First-principles data

r²SCAN+D3(BJ) run on BaIn2Ga2 in I4/mmm, #139, (100) slab, 9.5 Å thin film finished: mean density of states in a window of roughly ±0.2 eV centred on E_F = 0.536 states/eV per atom
PBEsol run on Ca4PtAu in P4/mmm finished: volume per atom = 29 Å3/atom
PBEsol run on ZrS2 in Fd-3m, #227, (001) slab, 5.1 Å thin film finished: surface energy per unit area = 0.6 J m-2
r2SCAN run on MgBe2Te3 in Cc, #9, (010) slab, 12.6 Å thin film finished: surface energy per unit area = 0.4 J m-2
PBEsol run on YCoNi3Sn6 in Cm, #8 finished: mean density of states in a window of roughly ±0.4 eV centred on E_F = 0.579 states/eV per atom, ΔH_mix relative to YCo4Sn6 (I-42m) and YNi4Sn6 (I-42m) = 3.564 meV/atom
TM run on Ta2W2C3Si in C2/m, #12, (010) slab, 6.1 Å thin film finished: work function Φ = 4.6 eV
r2SCAN run on Ca2RhAl3 in R-3m, #166, point defect V_Rh^{0}, 24-atom simulation cell finished: average outward displacement of the defect's nearest neighbors = 0.124 Å, maximum displacement of a host atom from its unrelaxed position = 0.141 Å
N12 run on Ba4MgIn in P4/mmm, #123 finished: mean density of states in a window of roughly ±0.4 eV centred on E_F = 1.046 states/eV per atom